Computed values

hybrid DFT (HSE06) predicts that the O interstitial at the a-SiO₂/a-InGaZnO₄ interface, structural model 2 (at a depth of 4.0 Å in amorphous InGaZnO₄ from interface 2, first shell of 2 In + 1 Zn for defect charge +2 and 2 In + 1 Zn for -2) (remark: one site in one model; the glass itself may hold the carrier; the defect moves or rebonds away from this site; this method missed its lab check; includes rebonding) has a vertical level above valence band of amorphous InGaZnO4 (charge +2 to +1) of 1.85 eV, a relaxation energy after the vertical transition (charge +2 to +1) of 1.42 eV and a mass-weighted displacement ΔQ between the charge states (+2/+1) of 5.1 amu^½ Å.